VPtTe4 in P2/m, sheared by +4.5% between the [100] and [010] axes by PBE+D3(BJ) → average nearest-neighbor distance 2.686 angstrom, shortest V–neighbor distance in the first coordination shell 2.691 angstrom, d_max from V to its first coordination shell 2.730 angstrom
TiN (titanium(III) nitride), +3% strain along [001], no Poisson relaxation by PBEsol → average nearest-neighbor distance 2.102 angstrom, shortest Ti–neighbor distance in the first coordination shell 2.102 angstrom, d_max from Ti to its first coordination shell 2.165 angstrom
HgZnS2 in P3m1, keeping the HgZnSe2 lattice by PBEsol → average nearest-neighbor distance 2.490 angstrom, mean S-site bond distance (CN = 4) 2.555 angstrom
cubic calcium ruthenium trioxide, keeping the SrRuO3 lattice by PBEsol → average nearest-neighbor distance 2.118 angstrom, mean Ca-site bond distance (CN = 12) 2.766 angstrom
CrPSe4, atomically thin sheet, keeping the CrPS4 lattice by PBE → average nearest-neighbor distance 2.264 angstrom, thickness t measured between outermost atomic centres 4.235 angstrom, mean distance between the Se site and its first-shell neighbors 2.220 angstrom
In2GaAlN4 in P21, +3% shear strain between [100] and [010] by PBEsol → average nearest-neighbor distance 1.963 angstrom, shortest Al–neighbor distance in the first coordination shell 1.876 angstrom, d_max from Al to its first coordination shell 1.959 angstrom
monoclinic tungstia in P21/c, +1.6% biaxial strain parallel to (001), zero out-of-plane strain by PBEsol → average nearest-neighbor distance 1.811 angstrom, shortest W–neighbor distance in the first coordination shell 1.801 angstrom, d_max from W to its first coordination shell 2.088 angstrom
Ni3Al4 in R-3m, +6.75% shear strain between [0001] and [1-100] by PBEsol → average nearest-neighbor distance 2.377 angstrom, shortest Ni–neighbor distance in the first coordination shell 2.366 angstrom, d_max from Ni to its first coordination shell 2.740 angstrom
MgSnTa2O8 in Amm2, +1% biaxial strain parallel to (010), zero out-of-plane strain by PBE → average nearest-neighbor distance 1.935 angstrom, shortest Ta–neighbor distance in the first coordination shell 1.838 angstrom, d_max from Ta to its first coordination shell 2.161 angstrom
MgHg5Se3Te3 in P3m1, keeping the MgCd5Se3Te3 lattice by PBEsol → average nearest-neighbor distance 2.679 angstrom, mean Hg-site bond distance (CN = 4) 2.729 angstrom
Sn4Ge3C in P-43m, +2.4% strain along [111], no Poisson relaxation by PBEsol → average nearest-neighbor distance 2.426 angstrom, shortest Sn–neighbor distance in the first coordination shell 2.299 angstrom, d_max from Sn to its first coordination shell 2.316 angstrom
SiGe in Cm, +1.6% biaxial strain parallel to (001), zero out-of-plane strain by PBE → average nearest-neighbor distance 2.430 angstrom, shortest Si–neighbor distance in the first coordination shell 2.389 angstrom, d_max from Si to its first coordination shell 2.486 angstrom